Formula, Case, Method, Remark, Minimum adsorbate–surface O–Ir distance [angstrom], r(C–H) within the adsorbate [angstrom], r(C–C) within the adsorbate [angstrom], r(C–O) within the adsorbate [angstrom], r(O–H) within the adsorbate [angstrom]
CH3CH2OH adsorbed on Cl-precovered Ir(111) with 7.8 Cl atoms per nm², 1.03 nm² cell, rev-vdW-DF2, "the layer rearranges into a higher form than its reference, and a lower one may exist; the search may have missed a lower arrangement of the layer", 2.12, 1.10, 1.51, 1.45, 1.00